Computed values

Formula; Space group; Case; Theory; Remark; Result
PoGa2S4; I4/m; -; rVV10+SOC; -; "elastic modulus C44 14.63 GPa; maximum zone-centre vibrational frequency of the computational cell 370.6 cm⁻¹; Poisson's ratio (Hill) 0.196; isotropic aggregate V_P 3.265 km s⁻¹; shear sound speed (polycrystalline) 2.007 km s⁻¹; Θ_D (elastic) 225.5 K"
Ag4Sn; I4/m; -; MACE-MPA-0 (machine-learned potential); -; "polycrystalline shear modulus in the Voigt-Reuss-Hill approximation 18.14 GPa; Young's modulus E in the Hill approximation 50.03 GPa; elastic modulus C11 88.12 GPa; elastic modulus C12 55.54 GPa; elastic modulus C13 62.27 GPa; elastic modulus C33 82.75 GPa"
PbBr3; C2/m; +1.12% shear strain between [100] and [010]; rev-vdW-DF2; without LO-TO splitting; highest-frequency Γ mode without LO–TO splitting 214 cm⁻¹
NiCoZrSi2; I-4m2; -; HSE06; -; lowest Γ-point phonon frequency excluding acoustic modes (imaginary reported as negative) 166.9 cm⁻¹
InCu2; Fd-3m; -; PBEsol; doubtful: two programs disagree under PBEsol; total EPC strength λ 0.256
AgNi4Nd; F-43m; -; PET-OMat-S (machine-learned potential); -; lowest Γ-point phonon frequency excluding acoustic modes (imaginary reported as negative) 109.7 cm⁻¹
RhMn2Ge; P4/mmm; -; HSE06; -; heat of formation -0.4 eV/atom
WZrGeS6; P3m1; -; rVV10; -; cell volume per atom 20 Å³ per atom
Ni2PdPtSi2; P4mm; -; rMS-RPBEl; -; calculated E_g 0.0 eV
Ti2Ni2GeSi; R3m; on the lattice of Ti2Pt2GeSi; SevenNet-l3i5 (machine-learned potential); -; lowest Γ-point phonon frequency excluding acoustic modes (imaginary reported as negative) 59.82 cm⁻¹
PtV2Ti2; I4/mmm; -; PBEsol; -; ρ(300 K) 36 μΩ·cm
SnLa2MgO6; R-3; +2.4% uniaxial strain along [0001]; r2SCAN+D3(BJ)-ATM; -; cell volume per atom 13 Å³ per atom
ordered SrZn0.5Cd1.5AlSi; C2; -; r2SCAN; -; "D_calc 5.117 g/cc; mean nearest-neighbor separation 2.739 Å; lattice parameter along the a axis 6.305 Å; lattice parameter b 11.24 Å; lattice parameter c 6.301 Å; conventional unit cell angle β 90.04 deg"
PbSnBa2O6; Fm-3m; -; PBEsol; -; bulk modulus K 130 GPa
2H-CuScO2; P63/mmc; at 2.5 GPa; r2SCAN; -; "lowest Γ-point phonon frequency excluding acoustic modes (imaginary reported as negative) 42.18 cm⁻¹; direction-averaged lattice contribution to the thermal conductivity at 300 K 24.47 W m-1 K-1; in-plane (⊥ c) lattice thermal conductivity at 300 K 21.69 W m-1 K-1; κ_L along the c axis at 300 K 30.04 W m-1 K-1; mean phonon thermal conductivity κ_ph at 300 K, excluding phonon-isotope scattering 25.08 W m-1 K-1"
YAcRb2Te4; P2/m; -; r2SCAN; -; "D_calc 5.063 g/cc; mean nearest-neighbor separation 3.307 Å; lattice parameter along the a axis 8.160 Å; lattice parameter b 4.701 Å; lattice parameter c 8.944 Å; conventional unit cell angle β 107.6 deg"
CoGe2; Cmce; -1.5% biaxial strain in the (100) plane; r2SCAN; -; lowest Γ-point phonon frequency excluding acoustic modes (imaginary reported as negative) 119.6 cm⁻¹
CuPt2Y2; Immm; -; PBEsol; -; "shear sound speed (polycrystalline) 1.832 km s⁻¹; Θ_D (elastic) 228.1 K"
IrMoTa2; P4/mmm; on the lattice of Ta2MoCo; HSE06; -; "electronic DOS in a window of about ±0.2 eV centered on the Fermi energy 0.472 states/eV per atom; mean Fermi speed 5.583 10⁵ m/s"
ordered GeS0.2Se0.4Te0.4; R3m; -; r2SCAN; -; cell volume per atom 25 Å³ per atom
MgYB4; P6/mmm; 1 + 1 superlattice; r2SCAN; -; heat of formation -0.4 eV/atom
HfTi3S3Se5; P3m1; -; rVV10; -; cell volume per atom 22 Å³ per atom
CaAg4As2; R-3m; on the lattice of Ag4CaSb2; r2SCAN+D3(BJ); -; electronic DOS in a window of about ±0.2 eV centered on the Fermi energy 0.059 states/eV per atom
Pb3Mg2S3Se2; R-3m; -; PBEsol; doubtful; "average electronic part of the relative permittivity 11.47; direction-averaged lattice contribution to the thermal conductivity at 300 K 1.243 W m-1 K-1; in-plane (⊥ c) lattice thermal conductivity at 300 K 1.275 W m-1 K-1; κ_L along the c axis at 300 K 1.178 W m-1 K-1; mean phonon thermal conductivity κ_ph at 300 K, excluding phonon-isotope scattering 1.247 W m-1 K-1; static refractive index n(0) averaged over directions 3.387"